Computed values

Within r²SCAN+rVV10, the reaction O-H* + MoOF4 → O-MoOF3* + HF on methylated a-SiO₂ slab modeling SiOCH, bearing 2.8 Si-CH₃ groups and 1.4 OH groups per nm² (1.45 nm² surface unit cell) (remark: one patch of a glass that a learned potential made; the slab may have a lower form) is found to have a Bader charge on the reacting O atom in the transition state of -1.43 e, a Bader charge on the reacting H atom in the transition state of 0.68 e, a Bader charge on the reacting Mo atom in the transition state of 3.01 e and a Bader charge on the reacting F atom in the transition state of -0.72 e.